Calculated properties

Task: estimate the ωB97X-D3(BJ) result for the reactant complex of the gas-phase protolysis Nb(NH2)2F3 + NH3 → Nb(NH2)3F2 + HF (singlet).
Answer: entropy with respect to the infinitely separated reactants (298 K, 1 bar) -140.7 J/(mol K) and net Hirshfeld charge on the first reactant moiety -0.22 e

Q: What does ωB97X-D3(BJ) give for the reactant complex of the gas-phase abstraction Cu(acac)2 + H → Cu(CH3C(O)CHC(CH2)O)(acac) + H2 (triplet; acac: acetylacetonate)?
A: The entropy with respect to the infinitely separated reactants (298 K, 1 bar) is -53.9 J/(mol K).